MACE-MPA-0+D3(BJ) (machine-learned potential) gives ScTaO₄ (scandium orthotantalate) (P1) a shear modulus (Hill average) of 76.32 GPa, a Young's modulus (Hill average) of 198.9 GPa, a highest zone-centre vibration of the computed cell of 841.8 cm⁻¹, an energy relative to the P2/c order of 41.79 meV/atom, a Poisson's ratio (Hill average) of 0.303 and a longitudinal speed of sound in a polycrystal of 6.302 km/s.
PET-OMat-S (machine-learned potential) predicts that HfCo₂Sn (Pm-3m) has a shear modulus (Hill average) of 65.61 GPa, a Young's modulus (Hill average) of 168.8 GPa, a highest zone-centre vibration of the computed cell of 194.6 cm⁻¹, an energy relative to the Fm-3m order of 121.5 meV/atom, a Poisson's ratio (Hill average) of 0.287 and a longitudinal speed of sound in a polycrystal of 4.457 km/s.
PET-OMat-S (machine-learned potential) gives Ca₂Pd₂GaSn₃ (Cm) a shear modulus (Hill average) of 23.42 GPa, a Young's modulus (Hill average) of 61.63 GPa, a Poisson's ratio (Hill average) of 0.316, a longitudinal speed of sound in a polycrystal of 3.638 km/s, a transverse speed of sound in a polycrystal of 1.887 km/s and an elastic Debye temperature of 222.1 K.
MACE-MPA-0+D3(BJ) (machine-learned potential) gives KTlHg₂Sb₂ (P-3m1) a shear modulus (Hill average) of 10.72 GPa, a Young's modulus (Hill average) of 27.97 GPa, an elastic constant C11 of 63.69 GPa, an elastic constant C12 of 34.99 GPa, an elastic constant C13 of 20.92 GPa and an elastic constant C33 of 15.88 GPa.
PET-OMat-S (machine-learned potential) gives In5N2As3 (R3m) a shear modulus (Hill average) of 25.04 GPa, a Young's modulus (Hill average) of 66.10 GPa, an elastic constant C11 of 91.22 GPa, an elastic constant C12 of 42.90 GPa, an elastic constant C13 of 40.27 GPa and an elastic constant C33 of 125.6 GPa.
MACE-MPA-0 (machine-learned potential) gives Ba₄Ga₃Si (Pmm2) a shear modulus (Hill average) of 9.69 GPa, a Young's modulus (Hill average) of 25.37 GPa, a Poisson's ratio (Hill average) of 0.309, a longitudinal speed of sound in a polycrystal of 2.744 km/s, a transverse speed of sound in a polycrystal of 1.442 km/s and an elastic Debye temperature of 146.7 K.
MACE-MPA-0 (machine-learned potential) gives V₄C₃O (R-3m) a shear modulus (Hill average) of 125.1 GPa, a Young's modulus (Hill average) of 322.6 GPa, an elastic constant C11 of 420.0 GPa, an elastic constant C12 of 156.1 GPa, an elastic constant C13 of 168.7 GPa and an elastic constant C33 of 473.1 GPa.
SevenNet-0 (machine-learned potential) predicts that Cd₄STe₃ (P3m1) has a shear modulus (Hill average) of 8.99 GPa, a Young's modulus (Hill average) of 24.81 GPa, an elastic constant C11 of 45.24 GPa, an elastic constant C12 of 29.82 GPa, an elastic constant C13 of 26.67 GPa and an elastic constant C33 of 53.34 GPa.
SevenNet-l3i5 (machine-learned potential) predicts that Cd₆Cu (R-3) has a shear modulus (Hill average) of 6.38 GPa, a Young's modulus (Hill average) of 18.32 GPa, an elastic constant C11 of 81.13 GPa, an elastic constant C12 of 58.47 GPa, an elastic constant C13 of 41.71 GPa and an elastic constant C33 of 40.93 GPa.
DFT-r2SCAN predicts that WCu₇ (Fm-3m) has a shear modulus (Hill average) of 57.90 GPa, a Young's modulus (Hill average) of 156.5 GPa, an elastic constant C11 of 216.2 GPa, an elastic constant C12 of 155.4 GPa, an elastic constant C44 of 88.97 GPa and a Poisson's ratio (Hill average) of 0.351.
SevenNet-0 (machine-learned potential) gives HfWO5 (C2/m) (Cm order with 86% unlike pairs) a shear modulus (Hill average) of 65.28 GPa, a Young's modulus (Hill average) of 175.5 GPa, a highest zone-centre vibration of the computed cell of 931.5 cm⁻¹, an energy relative to the Pm order of -85.66 meV/atom, a Poisson's ratio (Hill average) of 0.344 and a longitudinal speed of sound in a polycrystal of 6.161 km/s.
PET-OMat-S (machine-learned potential) gives ZnHg3S2Se2 (Fmm2) a shear modulus (Hill average) of 17.91 GPa, a Young's modulus (Hill average) of 47.83 GPa, a Poisson's ratio (Hill average) of 0.336, a longitudinal speed of sound in a polycrystal of 3.248 km/s, a transverse speed of sound in a polycrystal of 1.616 km/s and an elastic Debye temperature of 180.2 K.
SevenNet-l3i5 (machine-learned potential) gives AuRhO2 (R-3m) a shear modulus (Hill average) of 38.53 GPa, a Young's modulus (Hill average) of 107.1 GPa, an elastic constant C11 of 195.0 GPa, an elastic constant C12 of 119.8 GPa, an elastic constant C13 of 144.3 GPa and an elastic constant C33 of 317.2 GPa.
MACE-MPA-0 (machine-learned potential) predicts that SrCa₂Te₃ (C2/c) has a shear modulus (Hill average) of 22.57 GPa, a Young's modulus (Hill average) of 55.30 GPa, a highest zone-centre vibration of the computed cell of 186.7 cm⁻¹, an energy relative to the Immm order of -0.346 meV/atom, a Poisson's ratio (Hill average) of 0.225 and a longitudinal speed of sound in a polycrystal of 3.797 km/s.
PET-OMat-S (machine-learned potential) predicts that YNiAl₄Si₂ (R-3m) has a shear modulus (Hill average) of 46.37 GPa, a Young's modulus (Hill average) of 117.1 GPa, an elastic constant C11 of 148.7 GPa, an elastic constant C12 of 54.94 GPa, an elastic constant C13 of 51.89 GPa and an elastic constant C33 of 127.9 GPa.
PET-OMat-S (machine-learned potential) predicts that AuNi₄In (Cmmm) has a shear modulus (Hill average) of 41.00 GPa, a Young's modulus (Hill average) of 113.2 GPa, a Poisson's ratio (Hill average) of 0.381, a longitudinal speed of sound in a polycrystal of 4.349 km/s, a transverse speed of sound in a polycrystal of 1.908 km/s and an elastic Debye temperature of 269.8 K.